DFT results

crystal & symmetry & case & functional & remark & migration barrier at a hydrostatic volumetric strain of -1.5% [eV] & migration barrier at a hydrostatic volumetric strain of +1.5% [eV] & activation energy for migration in the most favorable orientation, (111) biaxial strain of -2% [eV] & activation energy for migration in the most favorable orientation, (111) biaxial strain of +2% [eV] & lowest migration barrier over all orientations with uniaxial stress along [100] giving -1% strain [eV] & lowest migration barrier over all orientations with uniaxial stress along [100] giving +1% strain [eV] \\
\hline
Pt & Fm-3m & Ni migration by the vacancy mechanism, path: the lowest for long-range travel, on Pt's site, paired with a vacancy of Pt & DFT-PBEsol & a rival form or path lies close; a doubtful electronic state; this method missed its lab check & 1.304 & 1.204 & 1.258 & 1.129 & 1.220 & 1.167 \\